DFT results

r2SCAN+rVV10 with HSE06 band edges run on Fm-3m CaF2(110) on P-4m2 AlGaAs2(100) [zincblende (110)] finished: valence offset (film less substrate) = -5.95 eV, conduction offset (film less substrate) = 1.79 eV
r2SCAN+rVV10 with HSE06 band edges run on P-4m2 HgCdTe2(001) [zincblende (100)] on I41/amd Mg2NF(001) finished: valence offset (film less substrate) = 0.710 eV, conduction offset (film less substrate) = -2.53 eV
r2SCAN+rVV10 with HSE06 band edges run on ZnS(110) (F-43m)/RbNdO₂(10-14) (R-3m) interface (remark: 4f levels left out) finished: valence offset (film less substrate) = 0.776 eV, conduction offset (film less substrate) = -0.609 eV
r2SCAN+rVV10 with HSE06 band edges run on NaCl(100) (Fm-3m)/SrBr₂(001) (P4/n) interface finished: valence offset (film less substrate) = -1.33 eV, conduction offset (film less substrate) = -0.156 eV
r2SCAN+rVV10 with HSE06 band edges run on BN(0001) (P6₃/mmc)/BaF₂(111) (Fm-3m) interface finished: valence offset (film less substrate) = 2.34 eV, conduction offset (film less substrate) = -0.980 eV
r2SCAN+rVV10 with HSE06 band edges run on P63mc BeO(10-10) on Pna21 ZnGeN2(120), fit 2 finished: valence offset (film less substrate) = -2.28 eV, conduction offset (film less substrate) = 4.05 eV
r2SCAN+rVV10 with HSE06 band edges run on Cu₂O(110) (Pn-3m)/ZnIn₂Te₄(100) (I-4) interface finished: valence offset (film less substrate) = -0.562 eV, conduction offset (film less substrate) = -0.0559 eV
r2SCAN+rVV10 with HSE06 band edges run on Fm-3m SrF2(111) on R-3m Sb2Te2Se(0001) finished: valence offset (film less substrate) = -4.40 eV, conduction offset (film less substrate) = 4.47 eV
r2SCAN+rVV10 with HSE06 band edges run on CdS(10-10) (P6₃mc)/CdBr₂(0001) (P6₃mc) [4H polytype] interface finished: valence offset (film less substrate) = 1.59 eV, conduction offset (film less substrate) = -0.102 eV
r2SCAN+rVV10 with HSE06 band edges run on InGaZnO₄(11-20) (R3m)/BeSe(110) (F-43m) interface finished: valence offset (film less substrate) = -2.48 eV, conduction offset (film less substrate) = -2.83 eV
r2SCAN+rVV10 with HSE06 band edges run on F-43m GaP(110) on R3c BiAlO3(11-20) finished: valence offset (film less substrate) = 2.21 eV, conduction offset (film less substrate) = 0.745 eV
r2SCAN+rVV10 with HSE06 band edges run on KN₃(100) (I4/mcm)/Gd₂O₃(110) (Ia-3) interface (remark: 4f levels left out) finished: valence offset (film less substrate) = -0.748 eV, conduction offset (film less substrate) = -0.619 eV